DFT results

r²SCAN run on eta-CMo4Ni2 finished: ε1 at 633 nm = -1.2, Im(ε) at 633 nm = 33
r²SCAN run on Au6Bi5 (No. 65) finished: ε1 at 633 nm = -14, Im(ε) at 633 nm = 26
r²SCAN run on Ca2Ge4MgPt3 (No. 115) finished: ε1 at 633 nm = -7.7, Im(ε) at 633 nm = 11
r²SCAN run on LaRu2Zn3 (No. 191) finished: ε1 at 633 nm = -13, Im(ε) at 633 nm = 20